Calculated properties

Calculations on a Ga atom (with a share of the trapped electrons; neighbours O at 1.89, 1.91 and 2.03 Å; nearest metal Ga at 2.44 Å; 2.77 Å from the defect) at interstitial H (charge -1; as a hydroxyl; nearest metals Ga at 2.2 Å, In at 2.6 Å, Ga at 2.8 Å, Ga at 2.8 Å and Ga at 3.1 Å) in amorphous In-Ga-O with In:Ga = 1:5 with DFT-r2SCAN (remark: such values missed their lab check; a learned potential made the glass; metals trap two of the electrons, and in HSE06 such forms are almost never as stable as charge +1; includes a lasting rearrangement of the glass) yield a quadrupole coupling C_Q of ⁷¹Ga of 28.9 MHz and a field-gradient asymmetry η of 0.56.
With LAK on r²SCAN geometries, we obtain for a Ga atom (bonded to 5 O; to 6 O without the defect; 3.35 Å from the defect) at an O vacancy (charge 0; the missing O was bonded to 3 Ga; nearest metals Ga at 1.5 Å, Ga at 1.5 Å, Ga at 2.0 Å, Ga at 3.2 Å and Zn at 3.3 Å) in amorphous Ga-Zn oxide (Ga:Zn = 5:1) (remark: such values missed their lab check; a learned potential made the glass) a quadrupole coupling C_Q of ⁷¹Ga of 24.9 MHz.
Calculations on a Ga atom (bonded to 4 O; 3.25 Å from the defect) at interstitial H (charge +1; as a hydroxyl; nearest metals Ga at 2.4 Å, Ga at 2.5 Å, Ga at 3.0 Å, Ga at 3.1 Å and Ga at 3.2 Å) in Ga2O3 in the amorphous state with LAK on r²SCAN geometries (remark: such values missed their lab check; a learned potential made the glass) yield a quadrupole coupling C_Q of ⁷¹Ga of 11.0 MHz.
Calculations on a Ga atom (bonded to 5 O; 3.06 Å from the defect) at an O vacancy with one H 2.7 Å away (charge -1; as H on metal; the missing O was bonded to 1 In, 1 Ga and 1 Zn; the metals nearest to the vacant site are In at 1.3 Å, Ga at 1.6 Å, Zn at 2.7 Å, In at 3.1 Å and Ga at 3.4 Å) in amorphous InGaZnO4 (cooled at 270 K/ps) with HSE06 on r²SCAN geometries (remark: such values missed their lab check; a learned potential made the glass; metals trap two of the electrons, and in HSE06 such forms are almost never as stable as charge +1) yield a quadrupole coupling C_Q of ⁷¹Ga of -14.6 MHz.